DFT results

Within HSE06 on r²SCAN geometries, a Ga atom (bonded to 4 O; 3.01 Å from the defect) at an O vacancy (charge +2; the missing O was bonded to 1 In and 2 Ga; nearest metals In at 2.0 Å, Ga at 2.7 Å, Ga at 3.0 Å, Ga at 3.2 Å and Ga at 3.7 Å) in InGaZnO4 (amorphous, low density, 4.75 g/cm³) (remark: such values missed their lab check; a learned potential made the glass; includes a lasting rearrangement of the glass) is found to have a C_Q(⁷¹Ga) of 29.0 MHz.